{"compound": "Cd2Mn3O8", "space_group": "C2/m", "system": "-1.5% biaxial strain in the (010) plane", "method": "DFT (LDA)", "maximum site-projected spin moment [μ_B]": 2.671, "elastic strain energy [meV/atom]": 4.964, "average in-plane stress (tensile positive) [GPa]": -4.761}
{"compound": "magnesium copper oxide MgCuO2", "space_group": "Pm, monoclinic", "method": "DFT-PBE", "electronic DOS in a window of about ±0.4 eV centered on the Fermi energy [states/eV per atom]": 0.632, "spin polarisation near the Fermi level [%]": -41.09, "maximum site-projected spin moment [μ_B]": 0.585}
{"compound": "aluminium niobate", "space_group": "P-4m2, tetragonal", "method": "DFT (LDA)", "formation energy [eV atom⁻¹]": -3.10}
{"compound": "NiCrO4", "space_group": "Cmcm", "system": "+1.6% biaxial strain in the (001) plane", "method": "DFT (LDA)", "maximum site-projected spin moment [μ_B]": 1.033, "elastic strain energy [meV/atom]": 3.472, "average in-plane stress (tensile positive) [GPa]": 3.617}
{"compound": "BaSrCoF6", "space_group": "Aea2", "method": "PBE+U", "volume [Å3/atom]": 17.0}
{"compound": "ordered In0.5Ga0.25Al0.25O", "space_group": "P-3m1, trigonal", "method": "DFT-PBEsol", "theoretical density [g/cm3]": 6.653, "average distance from each atom to its closest neighbor [Å]": 2.038, "cell length a [Å]": 2.945, "cell parameter along the c axis [Å]": 12.97, "mean In-site bond distance (CN = 2) [Å]": 2.251}
{"compound": "sodium magnesium phosphide NaMgP", "space_group": "P4/nmm, tetragonal", "method": "DFT-PBEsol", "compression modulus [GPa]": 40}
{"compound": "Ba2ZrTiO6", "space_group": "P4/mmm", "system": "started as P4/mmm", "method": "DFT-PBEsol", "cell length a [Å]": 4.106, "cell parameter along the c axis [Å]": 8.141, "theoretical density [g/cm3]": 6.169, "average distance from each atom to its closest neighbor [Å]": 2.175, "shortest interatomic distance involving Ti [Å]": 1.940}
{"compound": "tantalum molybdenum sulfide TaMo3S8", "space_group": "Imm2, orthorhombic", "system": "ε_biax = +1.5% in the (010) plane", "method": "DFT (LDA)", "volume [Å3/atom]": 17.5}
{"compound": "Co2Cu3", "space_group": "R-3m", "method": "DFT (LDA)", "remark": "doubtful: it includes the strain energy of another functional's geometry", "formation energy [eV atom⁻¹]": 0.14}
{"compound": "TiSi3C4", "space_group": "P3m1, trigonal", "system": "-3% strain applied along the [11-20] axis", "method": "PET-OMAD-S (machine-learned potential)", "elastic strain energy [meV/atom]": 11.31, "σ (uniaxial, tension positive) [GPa]": -11.28}
{"compound": "nickel chromium selenide NiCr2Se4", "space_group": "Fd-3m, cubic", "method": "DFT-PBEsol", "remark": "doubtful: it includes the strain energy of another functional's geometry", "formation energy [eV atom⁻¹]": -0.41}